Calculated properties

compound & case & method & remark & shortest Cl_ads–O_surf bond distance [Å] & shortest O-H···Cl hydrogen bond length, from surface H to acceptor Cl [Å] \\
\hline
chlorine adatom on amorphous SiO₂ with a surface OH density of 4.1 per nm² & surface concentration 0.69E14 cm-2 & r2SCAN+rVV10 & one small patch, and a learned potential made the glass; the surface is metastable, as it has a lower form & 2.41 & 2.32 \\